DFT results

At the DFT-r2SCAN level, Ag₂SnS₂Se (Cmc2₁, #36) shows a mean electron effective mass of 0.09 m_e. According to revTPSS, MgGeN₂ (I4̄2d, #122) has a mean electron effective mass of 0.22 m_e. At the BLYP level, CsLiCdO₂ (C2/m, #12) shows a mean electron effective mass of 0.34 m_e. At the HISS level, Rb₂MnHgCl₆ (Fm3̄m, #225) (remark: not the ground state) shows a mean electron effective mass of 0.30 m_e.